Calculated properties

## tetragonal Co2 Ga3 Rh1 [P4/mmm]
r2SCAN with spin–orbit coupling results
magnetic anisotropy constant K: 0.15 MJ/m³
magneto-crystalline anisotropy energy E_MCA: 0.033 meV per magnetic atom

## P-43m Cu3NbS4(110)/I-42d CuBSe2(101)
r2SCAN+rVV10 results
work of separation (WoS): 0.63 J m-2
interface dipole potential: 1.26 eV

## Mg2Ag2Au [C2/m]
r2SCAN results
electric field gradient Vzz at Au: -11.6 ×10²¹ V/m²
Au-site field-gradient asymmetry parameter: 0.49
Au quadrupolar coupling constant CQ (absolute value): 154 MHz
highest nuclear quadrupole resonance frequency of gold: 79.9 MHz

## trigonal Ag1 As1 O6 Rh1 [P-31c]
HSE06 results
largest unsigned sphere-projected magnetic moment among rhodium sites: 0.95 μB
largest unsigned sphere-projected magnetic moment among silver sites: 0.54 μB
largest unsigned sphere-projected magnetic moment among oxygen sites: 0.24 μB

## rhombohedral O12 W1 Y6 [R-3], native O interstitial, under the most favorable growth conditions for the defect
r2SCAN with HSE06 band edges results
defect formation energy ΔHD,q (q = +2, EF = EV): 0.64 eV

## monoclinic N3 Sr2 Ta1 [C2/c], Ta-on-Sr antisite defect, 8f site at (0.23, 0.12, 0.42), most favorable growth conditions for the defect
r2SCAN with HSE06 band edges results
formation energy with the Fermi level at midgap: 0.81 eV

## orthorhombic Al1 Ir1 La1 [Pnma]
r2SCAN results
Ir quadrupolar coupling constant CQ (absolute value): 391 MHz
highest nuclear quadrupole resonance frequency of iridium: 195 MHz

## tetragonal F6 Mn1 Sr2 [P4_2/mnm]
r2SCAN with spin–orbit coupling results
magnetic anisotropy constant K: -0.0017 MJ/m³
magneto-crystalline anisotropy energy E_MCA: -0.0017 meV per magnetic atom

## a-Al0.9Mg0.1O1.45/InP interface
r2SCAN results
remark: a learned potential made the glass; this method failed its lab check
dielectric film density: 3.007 g cm⁻³
optical dielectric constant of the insulator: 2.719

## melt-quenched amorphous Ta2O5, Ag dopant on a Ta site
HSE06 results
remark: this method missed its lab check; a learned potential made the glass
1σ site-to-site variation in the vertical trap level above EV, charge state change -1 to -2: 0.89 eV
1σ site-to-site variation in the vertical trap level above EV, charge state change -2 to -1: 0.59 eV
1σ site-to-site variation in the vertical trap level above EV, charge state change -3 to -2: 0.31 eV
1σ site-to-site variation in the vertical trap level above EV, charge state change -3 to -4: 0.40 eV
1σ site-to-site variation in the vertical trap level above EV, charge state change -4 to -3: 0.20 eV

## rhombohedral K1 O2 Tl1 [R-3m], native K interstitial
r2SCAN with HSE06 band edges results
(1+/0) level relative to the valence band maximum: 2.05 eV
(1+/0) level's depth below the conduction band minimum: 0.03 eV

## M-LiTa3O8, W dopant on a Ta site, 8f site at (0.24, 0.09, 0.75), most favorable growth conditions for the defect
r2SCAN with HSE06 band edges results
formation energy with the Fermi level at midgap: -0.95 eV

## hexagonal Mg2 Pt1 Si1 [P6_3/mmc], conduction-band electrons
r2SCAN with spin–orbit coupling results
remark: The undoped crystal's own electrons and holes change the coefficient by 10 μV/K or more up to 10²¹ per cm³ at 300 K, up to 10²¹ at 600 K and up to 10²¹ at 900 K, and the second set's often at heavier doping and lower temperature too. Those values, of which some even have their sign reversed, hang on the overlap, and on giving electrons and holes the same relaxation time
thermopower S with 1e+21 carriers/cm³ at 300 K: 1 uV/K

## triclinic F6 Os1 Sr1 [P-1]
r2SCAN results
electric field gradient Vzz at Os: 35.3 ×10²¹ V/m²
Os-site field-gradient asymmetry parameter: 0.03

## BaAs2O6 [C2/c], La on Ba's site, in the growth that favours it most
r2SCAN with HSE06 band edges results
formation energy with the Fermi level at midgap: 0.61 eV

## orthorhombic Al1 Au2 Ca1 [Pnma], 197Au Mössbauer spectroscopy
r2SCAN results
quadrupolar splitting for Au: -2.96 mm/s
electric field gradient Vzz at Au: -25.2 ×10²¹ V/m²
Au-site field-gradient asymmetry parameter: 0.82

## monoclinic Ag3 Ni3 O8 Pd1 [C2/m]
r2SCAN+U results
energy above the convex hull: 36 meV/atom

## NASICON-type CaZr4(PO4)6, 300 K
r2SCAN results
upper cut-off frequency enclosing 50% of the integrated spectral thermal conductivity κ(ω): 60 cm-1
upper cut-off frequency enclosing 90% of the integrated spectral thermal conductivity κ(ω): 213 cm-1

## monoclinic Mg2 N6 Sc1 Ta3 [C2/m]
r2SCAN results
luminous transmittance of a 10 nm thick film: 63 %

## orthorhombic Al6 Co5 Ni1 [Cmmm]
r2SCAN with spin–orbit coupling results
magnetic anisotropy constant K: 0.013 MJ/m³
magneto-crystalline anisotropy energy E_MCA: 0.0022 meV per magnetic atom

## orthorhombic Co2 Pt1 [Cmcm]
r2SCAN with spin–orbit coupling results
μ₀H_a: 16 T

## orthorhombic C1 Co1 Y2 [Immm]
r2SCAN with spin–orbit coupling results
orbital magnetic moment of yttrium with spins along the b axis: -0.005 μB

## orthorhombic C1 La2 Ru1 [Immm]
r2SCAN+rVV10 results
C 2p electron count per atom (filled states): 3.1
carbon 2p band centre (filled states only, Fermi level at zero): -3.30 eV

## monoclinic O7 Si2 Sr1 Zr1 [C2]
r2SCAN results
one-dimensional r.m.s. amplitude of vibration of strontium atoms at 0 K: 0.043 angstrom
one-dimensional r.m.s. amplitude of vibration of zirconium atoms at 0 K: 0.032 angstrom
one-dimensional r.m.s. amplitude of vibration of silicon atoms at 0 K: 0.040 angstrom
one-dimensional r.m.s. amplitude of vibration of oxygen atoms at 0 K: 0.057 angstrom

## orthorhombic Mg6 Ni5 Rh1 [Cmmm]
r2SCAN results
stiffness coefficient c66: 29.9 GPa

## orthorhombic In3 Ir1 Pd2 [Cmmm], 193Ir Mössbauer spectroscopy
r2SCAN results
quadrupolar splitting for Ir: 0.21 mm/s
electric field gradient Vzz at Ir: 1.35 ×10²¹ V/m²
Ir-site field-gradient asymmetry parameter: 0.24

## rhombohedral In1 Sn1 Te1 [R-3m]
r2SCAN+rVV10 results
one-dimensional r.m.s. amplitude of vibration of tin atoms at 298 K: 0.146 angstrom
one-dimensional r.m.s. amplitude of vibration of tellurium atoms at 298 K: 0.134 angstrom

## a-Fe-Co-B (31 at.% Co and 30 at.% B, balance Fe)
r2SCAN results
remark: a learned potential made the glass
tensile modulus: 181.973 GPa

## tetragonal In3 Ni1 Ti12 [P4/mmm]
r2SCAN results
minimum Ti–Ni interatomic distance: 2.72 angstrom
nearest-neighbour Ti–Ti distance: 2.72 angstrom
minimum Ti–In interatomic distance: 2.95 angstrom

## Cmc21 Ag5SbS4(010) on Fm-3m PbSe(111)
r2SCAN+rVV10 with HSE06 band edges results
remark: this method missed its lab check
conduction band offset of Ag5SbS4 with respect to PbSe: -0.26 eV

## trigonal O6 Ru1 Sr1 Te1 [P312]
r2SCAN results
rms vibrational amplitude of oxygen in the c direction at 298 K: 0.098 angstrom
√⟨u_⊥c²⟩ of O at 298 K: 0.091 angstrom

## Lu/β-Ga2O3(100) Schottky junction
r2SCAN results
interfacial energy: -7.60 J m-2